Computed values

1. Fe₃Pt₂Pd in P4/mmm: HSE06 net magnetic moment 1.81 μB/atom
2. Sr2CoWO6 in I4/m, (100) surface, 5.5 Å film: HSE06 (remark: not the ground state) net magnetic moment 0.30 μB/atom
3. PrTeCl(100) surface in P4/nmm, slab thickness = 6.6 Å: PBEsol net magnetic moment 0.67 μB/atom
4. Mn4CoPd2Ni in I4/mmm: PBEsol net magnetic moment 2.26 μB/atom
5. VNbO4 in P-421m: PBEsol net magnetic moment 0.33 μB/atom
6. Ni7Cu2 in P-62m: BEEF-vdW net magnetic moment 0.39 μB/atom
7. MgMn₂F₆ in R3̄: TM net magnetic moment 1.11 μB/atom
8. Y₃Co₂Zn(110) surface in P4/mmm, slab thickness = 4.7 Å: PBEsol+SOC net magnetic moment 0.13 μB/atom
9. TiVAl₂(100) surface in I4/mmm, slab thickness = 5.8 Å: r²SCAN+SOC (remark: doubtful) net magnetic moment 0.10 μB/atom
10. FeNi₆ in Immm: r2SCAN net magnetic moment 1.01 μB/atom
11. Co₂PdAl₃(110) surface in P4/mmm, slab thickness = 5.9 Å: HSE12s net magnetic moment 0.54 μB/atom
12. Co₄PtNi(112̄0) surface in P6/mmm, slab thickness = 8.0 Å: r2SCAN net magnetic moment 1.51 μB/atom
13. CoPdNi4 in C2/m: BEEF-vdW net magnetic moment 0.76 μB/atom
14. Cs₂IrCl₄Br₂ in I4/mmm: rMS-RPBEl net magnetic moment 0.11 μB/atom
15. Fe₄Pt₂Pd₃(100) surface in C2/m, slab thickness = 8.0 Å: PBEsol+SOC net magnetic moment 1.57 μB/atom
16. CoNi₂Cu in R3̄m: PBEsol+SOC net magnetic moment 0.68 μB/atom